Simulation summary

[HSE06 ΔSCF] HfO2/SiO2 (IL)/Si(001), O atom (bonded to 1 Si at 1.67 Å and 2 Hf at 2.11 to 2.27 Å; 4.7 Å from the defect's centre; 0.4 Å into the amorphous SiO2 from the SiO2/HfO2 interface nearest the channel's upper face) at an O vacancy (charge +2; 0.5 Å into the amorphous SiO2 from the SiO2/HfO2 interface nearest the channel's upper face) in a stack (remark: atoms' shifts narrowly missed their lab check; one small model of the interface; includes a wider rearrangement of the stack; the defect has rebonded away from its first site; a final state kept from drawing electrons into an empty level; not converged with the cell's size): ΔBE (O 1s, same atom, with defect minus without) = 1.35 eV